Relaxed structures from a DFT study of the reaction SnH2* → SnH* + H* (decomposition of an adsorbed fragment; the group's H moves to a surface Ge atom that is two bonds from its site) bridging the two atoms of one dimer (Ge and Ge) on otherwise clean Ge(001)-2×1

They can include metastable forms and reference structures, such as a clean host or a free molecule. Learned potentials proposed many of the starting structures, and made any amorphous part.

A slab (Ge112H34Sn), relaxed in r2SCAN+rVV10 with the first 64 atoms held:
147
Lattice="16.001 0 0 0 16.001 0 0 0 25" pbc="T T F"
H 2 0.829 6
H 6 0.829 6
H 10.001 0.829 6
H 14.001 0.829 6
H 2 3.171 6
H 6 3.171 6
H 10.001 3.171 6
H 14.001 3.171 6
H 2 4.829 6
H 6 4.829 6
H 10.001 4.829 6
H 14.001 4.829 6
H 2 7.171 6
H 6 7.171 6
H 10.001 7.171 6
H 14.001 7.171 6
H 2 8.83 6
H 6 8.83 6
H 10.001 8.83 6
H 14.001 8.83 6
H 2 11.172 6
H 6 11.172 6
H 10.001 11.172 6
H 14.001 11.172 6
H 2 12.83 6
H 6 12.83 6
H 10.001 12.83 6
H 14.001 12.83 6
H 2 15.172 6
H 6 15.172 6
H 10.001 15.172 6
H 14.001 15.172 6
Ge 2 2 7
Ge 6 2 7
Ge 10.001 2 7
Ge 14.001 2 7
Ge 2 6 7
Ge 6 6 7
Ge 10.001 6 7
Ge 14.001 6 7
Ge 2 10.001 7
Ge 6 10.001 7
Ge 10.001 10.001 7
Ge 14.001 10.001 7
Ge 2 14.001 7
Ge 6 14.001 7
Ge 10.001 14.001 7
Ge 14.001 14.001 7
Ge 0 2 8.414
Ge 4 2 8.414
Ge 8.001 2 8.414
Ge 12.001 2 8.414
Ge 0 6 8.414
Ge 4 6 8.414
Ge 8.001 6 8.414
Ge 12.001 6 8.414
Ge 0 10.001 8.414
Ge 4 10.001 8.414
Ge 8.001 10.001 8.414
Ge 12.001 10.001 8.414
Ge 0 14.001 8.414
Ge 4 14.001 8.414
Ge 8.001 14.001 8.414
Ge 12.001 14.001 8.414
Ge 4.019 0 9.826
Ge 7.942 0.001 9.826
Ge 12.014 0.002 9.822
Ge 15.941 0.001 9.821
Ge 4.058 3.998 9.818
Ge 7.987 4.001 9.824
Ge 12.056 4.002 9.828
Ge 15.985 3.999 9.823
Ge 4.016 8 9.823
Ge 7.955 8.002 9.829
Ge 12.017 7.999 9.825
Ge 15.94 7.999 9.821
Ge 4.061 12.003 9.82
Ge 7.985 12.001 9.824
Ge 12.048 11.999 9.825
Ge 15.988 12.002 9.822
Ge 1.97 0 11.142
Ge 9.977 0.002 11.148
Ge 2.03 4 11.142
Ge 1.97 8.001 11.143
Ge 2.031 12.003 11.143
Ge 10.023 4.009 11.16
Ge 9.987 8.003 11.165
Ge 10.021 12.006 11.158
Ge 13.973 0.004 11.321
Ge 6.024 3.989 11.316
Ge 14.028 3.996 11.326
Ge 5.979 8.004 11.32
Ge 13.976 7.988 11.326
Ge 6.024 12.013 11.324
Ge 14.023 12.001 11.315
Ge 5.976 15.997 11.334
Ge 2.001 2 12.529
Ge 10.001 2.002 12.54
Ge 1.999 6.001 12.532
Ge 1.999 10.002 12.531
Ge 9.985 10.002 12.542
Ge 1.999 14.003 12.534
Ge 9.955 14.007 12.53
Ge 10.032 6.015 12.559
Ge 6.001 2 12.792
Ge 14 1.997 12.789
Ge 5.981 5.992 12.76
Ge 13.993 5.986 12.79
Ge 5.987 10.006 12.771
Ge 14.012 10.003 12.767
Ge 6.014 14.004 12.804
Ge 14.01 14.001 12.772
Ge 0.088 1.868 14.124
Ge 8.085 1.858 14.138
Ge 3.912 2.127 14.125
Ge 11.918 2.146 14.134
Ge 3.913 5.867 14.125
Ge 11.914 5.888 14.134
Ge 8.063 6.033 14.092
Ge 0.081 6.126 14.119
Ge 0.085 9.869 14.121
Ge 8.079 10.004 14.08
Ge 11.92 9.998 14.073
Ge 3.912 10.132 14.124
Ge 3.917 13.87 14.124
Ge 11.91 13.954 14.085
Ge 0.084 14.13 14.127
Ge 8.108 14.099 14.129
Ge 10.969 0.04 14.919
Ge 0.987 3.999 14.908
Ge 9.035 3.959 14.941
Ge 3.016 8 14.908
Ge 0.982 11.998 14.91
Ge 3.014 15.997 14.911
Ge 11.419 7.973 15.318
Ge 8.692 12.028 15.31
Ge 8.623 8.021 15.407
Ge 11.212 11.973 15.375
Ge 0.622 0 15.74
Ge 3.377 3.997 15.739
Ge 0.62 7.995 15.733
Ge 3.374 12.002 15.738
Ge 8.589 15.98 15.74
Ge 11.414 4.016 15.754
H 8.182 11.989 16.762
H 10.066 6.278 17.605
Sn 10.077 8.057 17.646
